First-principles data

| compound | system | functional | effective coordination number (ECN) of Co | average bond length of Co [angstrom] | effective coordination number (ECN) of Zr | average bond length of Zr [angstrom] | effective coordination number (ECN) of O | average bond length of O [angstrom] |
|---|---|---|---|---|---|---|---|---|
| Co-doped monoclinic ZrO2 (P21/c) with Co on 6.25% of cation sites and charge-compensating vacancies on 3.12% of O sites | fully relaxed, single Zr30Co2O62 SQS | r²SCAN+rVV10 | 5.5 | 2.113 | 6.6 | 2.134 | 3.4 | 2.135 |